Computed values

1. Rb$_{3}$CrSe$_{4}$ (#62), (110) facet: r2SCAN+rVV10 (remark: perhaps lowered by a distortion) surface energy 0.29 J/m²